Simulation summary

With HSE06, we obtain for monoclinic ordered MgSi₀.₅Ge₀.₅O₃ in C2/m a mean bond length at the Mg site for 8-fold coordination of 2.213 Å.